First-principles data

| formula | case | method | result |
|---|---|---|---|
| Mg in place of one Cu atom 4.1 Å below the Cu(111) surface | - | rev-vdW-DF2 | height of Mg relative to the top atomic plane of the clean surface -4.10 Å; Δr(Mg) relative to the lattice site 0.04 Å; nearest-neighbor Mg–Cu distance 2.58 Å; net Bader charge of Mg 1.50 e; max. host atom displacement 0.09 Å |
| one Mg atom filling a single W vacancy 5.1 Å beneath the Si-terminated (112) facet of tetragonal-phase WSi2 | - | rev-vdW-DF2 | height of Mg relative to the top atomic plane of the clean surface -5.07 Å; Δr(Mg) relative to the lattice site 0.04 Å; nearest-neighbor Mg–Si distance 2.65 Å; nearest-neighbor Mg–W distance 3.18 Å; net Bader charge of Mg 1.54 e; max. host atom displacement 0.13 Å |
| Mg in place of one Co atom 0.1 Å below the Co/Si-terminated CoSi(100) surface | Mg relaxes off the site | rev-vdW-DF2 | height of Mg relative to the top atomic plane of the clean surface 0.72 Å; Δr(Mg) relative to the lattice site 0.80 Å; nearest-neighbor Mg–Si distance 2.59 Å; nearest-neighbor Mg–Co distance 2.82 Å; net Bader charge of Mg 1.37 e; max. host atom displacement 0.18 Å |